## monoclinic Ta5Pt in C2/m, No. 12, (100) biaxial strain, ε = +1.5%
EAM (force field) results
energy relative to the unstrained cell: 4.736 meV/atom
mean in-plane stress, positive in tension: 2.840 GPa

## A15 V3Pt, (001) biaxial strain, ε∥ = +2.4%, ε⊥ = 0
MEAM (force field) results
energy relative to the unstrained cell: 22.79 meV/atom
mean in-plane stress, positive in tension: 10.13 GPa

## rhombohedral MgHg3S2Te2 in R3m, No. 160, (0001) biaxial strain, ε = -1%
r2SCAN meta-GGA results
energy relative to the unstrained cell: 1.462 meV/atom
mean in-plane stress, positive in tension: -0.775 GPa

## Hf2ZrSSe5 in Cm, +2% biaxial strain in the (001) plane, other dimensions held
MACE-MPA-0+D3(BJ) (machine-learned potential) results
energy relative to the unstrained cell: 7.575 meV/atom
mean in-plane stress, positive in tension: 2.436 GPa

## orthorhombic TlInZnSiTe4 in I222, No. 23, uniaxial strain ∥ [100]: +1.5%, transverse dimensions constant
DFT-LDA results
energy relative to the unstrained cell: 1.251 meV/atom
uniaxial stress, positive in tension: 1.108 GPa

## hexagonal carborundum in P-6m2, No. 187, -3% strain applied along the [0001] axis
GFN1-xTB (tight binding) results
energy relative to the unstrained cell: 0.913 meV/atom
uniaxial stress, positive in tension: -0.640 GPa

## RuAsTe in P21/c, +3.6% shear strain between [100] and [010]
MACE-MPA-0 (machine-learned potential) results
energy relative to the unstrained cell: 8.798 meV/atom
shear stress: 3.836 GPa

## orthorhombic ordered Si0.5Ge0.25Sn0.25 in Fmm2, No. 42, uniaxial strain ∥ [001]: +1.5%, transverse dimensions constant
DFT-LDA results
energy relative to the unstrained cell: 2.024 meV/atom
uniaxial stress, positive in tension: 1.704 GPa

## Al3As2Sb in Imm2, +4.5% biaxial strain in the (010) plane, other dimensions held
DFT (PBEsol) results
energy relative to the unstrained cell: 44.33 meV/atom
mean in-plane stress, positive in tension: 5.801 GPa

## monoclinic SiSSe in C2/m, No. 12, (001) biaxial strain, ε = -4.5%
vdW-DF3-opt1 results
remark: doubtful: it relaxed to a cell whose proportions differ from the given one's by over 8%
energy relative to the unstrained cell: 27.76 meV/atom
mean in-plane stress, positive in tension: -4.251 GPa

## tetragonal NbCoGa2 in P4/mmm, No. 123, -1% strain applied along the [100] axis
MACE-MPA-0 (machine-learned potential) results
energy relative to the unstrained cell: 0.441 meV/atom
uniaxial stress, positive in tension: -1.023 GPa

## orthorhombic ordered Ge0.25Sn0.625Si0.125 in Cmm2, No. 35, (001) biaxial strain, ε = +3%
GFN1-xTB (tight binding) results
remark: doubtful: it relaxed to a cell whose proportions differ from the given one's by over 8%
energy relative to the unstrained cell: 7.554 meV/atom
mean in-plane stress, positive in tension: 1.210 GPa

## orthorhombic LiGaSeS in I212121, No. 24, (001) biaxial strain, ε = -0.75%
r2SCAN meta-GGA results
energy relative to the unstrained cell: 0.337 meV/atom
mean in-plane stress, positive in tension: -0.342 GPa

## cubic LaInF6 in Fm-3m, No. 225, (001) biaxial strain, ε = +1%
DFT (PBEsol) results
energy relative to the unstrained cell: 2.598 meV/atom
mean in-plane stress, positive in tension: 1.916 GPa

## cubic calcium zirconium hexafluoride, (001) biaxial strain, ε∥ = +2.4%, ε⊥ = 0
DFT (PBEsol) results
energy relative to the unstrained cell: 10.24 meV/atom
mean in-plane stress, positive in tension: 3.251 GPa

## orthorhombic Si4C3Ge in Pmm2, No. 25, (001) biaxial strain, ε∥ = +2%, ε⊥ = 0
DFT (PBEsol) results
remark: doubtful
energy relative to the unstrained cell: 11.41 meV/atom